First-principles data

crystal	space group	system	functional	result
intermetallic Nb₅Ir	Cmmm	at 4 GPa	r²SCAN	lattice parameter a 4.543 angstrom; length of lattice vector b 9.746 angstrom; length of lattice vector c 4.569 angstrom; density ρ 10.78 g cm⁻³; average distance from each atom to its closest neighbor 2.781 angstrom; shortest Nb–neighbor distance in the first coordination shell 2.777 angstrom
AlAsB₅P₅	P3m1	[112̄0] axis strained by +3%, remaining dimensions unchanged	r²SCAN	average DOS within approximately ±0.4 eV of the Fermi level 0.038 states/eV per atom; energy difference ΔE with respect to the unstrained lattice 10.89 meV per atom; uniaxial stress (tension positive) 8.701 GPa